Simulation summary

| formula | symmetry | case | functional | remark | surface energy per unit area [J m⁻²] |
|---|---|---|---|---|---|
| Pr2CuGa3 | P3m1 | (10-12) surface | r²SCAN | - | 1.04 |
| Lu5Ga3 | P63/mcm | (10-12) surface | r²SCAN | - | 1.19 |
| Cd15Be8NbO24 | P1 | (13-1) surface | r²SCAN | - | 0.75 |
| monoclinic Cd2Hf4O(100) surface | C2/m, monoclinic | - | r²SCAN | - | 1.30 |
| monoclinic Co2Nd5O12(310) surface | C2/m, monoclinic | - | r²SCAN | - | 0.90 |
| orthorhombic ordered Sn0.75Ge0.25O2(011) surface | Immm, orthorhombic | - | r²SCAN | - | 1.35 |
| orthorhombic CuNa2Se4Ta(001) surface | Fddd, orthorhombic | - | r²SCAN | - | 0.06 |
| rhombohedral Co7Y2(0001) surface | R-3m, rhombohedral | - | r²SCAN | - | 1.57 |
| CuSiPSe | R3m | (01-12) surface | RPBE | - | 0.34 |
| RhAsTe | P213 | (110) surface | r2SCAN+rVV10 | - | 1.44 |
| Fe6Co | R-3m | (01-18) surface | r²SCAN | - | 2.73 |
| YPdAg | Pmma | (001) surface | r²SCAN | perhaps lowered by a distortion | 0.91 |
| monoclinic Cu2GeS2Se(001) surface | Cc, monoclinic | - | r²SCAN | may be polar | 0.41 |
| CuGa5Se8 | P-42m | (001) surface | r²SCAN | may be polar | 0.40 |
| rhombohedral Li4Mg(01-15) surface | R-3m, rhombohedral | - | r2SCAN+rVV10 | - | 0.61 |
| triclinic Cd3CuHg8Te12(100) surface | P1, triclinic | - | r2SCAN+rVV10 | - | 0.33 |
| MnFe14Al | Cmmm | (111) surface | r²SCAN | - | 2.37 |
| Bi3AuO6 | P2/m | (10-1) surface | r²SCAN | - | 0.36 |
| monoclinic Al3N4Y(11-1) surface | Cm, monoclinic | - | r²SCAN | - | 1.44 |
| hexagonal HfSe(21-30) surface | P-6m2, hexagonal | - | r2SCAN+rVV10 | - | 1.91 |
| cubic O4SiTi(210) surface | F-43m, cubic | - | r²SCAN | may be polar | 1.48 |
| Pt5GaP | P4/mmm | (111) surface | r²SCAN | - | 1.58 |
| hexagonal AcAlCa(10-13) surface | P63/mmc, hexagonal | - | r²SCAN | perhaps lowered by a distortion | 0.88 |
| tetragonal Ge2Rh2Tb(001) surface | I4/mmm, tetragonal | - | r²SCAN | - | 1.28 |
| Hg8Zn7TiO16 | C2/m | (01-15) surface | r²SCAN | - | 0.43 |
| monoclinic Hf3N4Na(001) surface | C2/m, monoclinic | - | r²SCAN | - | 1.59 |
| ZrTaN2 | P4/mmm | (001) surface | LDA | - | 1.75 |
| cubic Ni4PdZr(311) surface | F-43m, cubic | - | r²SCAN | - | 2.34 |
| triclinic Ag2AsCuO4(011) surface | P1, triclinic | - | r²SCAN | - | 0.49 |
| BaPd3Au2 | P6/mmm | (11-21) surface | r²SCAN | - | 1.11 |
| cubic Cs16F15Se(100) surface | Fm-3m, cubic | - | r²SCAN | perhaps lowered by a distortion | 0.17 |
| hexagonal HfMoP(11-21) surface | P-62m, hexagonal | - | r²SCAN | - | 2.30 |